{"compound": "low-density amorphous structure of InGaZnO4 at 5.24 grams per cubic centimetre", "system": "In atom (bonded to 5 O; 3.77 Å from the defect) at an O vacancy holding one H (charge +1; as H on metal; the missing O was bonded to 1 In, 1 Ga and 1 Zn; nearest metals Ga at 1.6 Å, Zn at 2.1 Å, In at 2.5 Å, Zn at 3.0 Å and In at 3.6 Å)", "method": "LAK on r2SCAN geometries", "remark": "such values missed their lab check, which had only other elements; a learned potential made the glass", "¹¹⁵In quadrupolar coupling constant C_Q [MHz]": 195}
{"compound": "a-InGaZnO (In:Ga:Zn = 3:1:2)", "system": "In atom (with a share of the trapped electrons; neighbours O at 2.16, 2.23, 2.24, 2.31 and 2.34 Å; nearest metal In at 2.96 Å; 2.6 Å from the defect) at interstitial H (charge -1; as a hydroxyl; nearest metals Zn at 2.4 Å, Zn at 2.4 Å, In at 2.6 Å, In at 2.7 Å and In at 2.9 Å)", "method": "HSE06 on r2SCAN geometries", "remark": "such values missed their lab check, which had only other elements; a learned potential made the glass; the structure isn't a minimum in HSE06; it may ionize in a larger cell; metals trap two of the electrons, and in HSE06 such forms are almost never as stable as charge +1; includes a lasting rearrangement of the glass", "¹¹⁵In quadrupolar coupling constant C_Q [MHz]": -98, "asymmetry η_Q of the quadrupole coupling tensor": 0.88}
{"compound": "non-crystalline In2O3", "system": "In atom (bonded to 5 O; 3.96 Å from the defect) (the lower in coupling of 2 such) at an O vacancy (charge 0; the missing O was bonded to 3 In; nearest metals In at 1.9 Å, In at 2.4 Å, In at 3.1 Å, In at 3.7 Å and In at 3.8 Å)", "method": "HSE06 on r2SCAN geometries", "remark": "such values missed their lab check, which had only other elements; a learned potential made the glass; the structure isn't a minimum in HSE06; it may ionize in a larger cell; includes a lasting rearrangement of the glass", "¹¹⁵In quadrupolar coupling constant C_Q [MHz]": 152}
{"compound": "amorphous ternary oxide containing indium and zinc in a mole ratio of 1 to 1", "system": "In atom (bonded to 6 O at 2.06 to 2.34 Å), pristine, quenched model 3", "method": "r2SCAN with semicore states", "remark": "such values missed their lab check, which had only other elements; a learned potential made the glass", "¹¹⁵In quadrupolar coupling constant C_Q [MHz]": -271}
{"compound": "a-InGaZnO (In:Ga:Zn = 10:1:1)", "system": "In atom (bonded to 6 O; 2.89 Å from the defect) at interstitial H (charge +1; as a hydroxyl; nearest metals In at 2.5 Å, In at 2.6 Å, In at 2.6 Å, In at 2.9 Å and In at 3.1 Å)", "method": "r2SCAN meta-GGA", "remark": "such values missed their lab check, which had only other elements; a learned potential made the glass", "¹¹⁵In quadrupolar coupling constant C_Q [MHz]": 314, "asymmetry η_Q of the quadrupole coupling tensor": 0.23}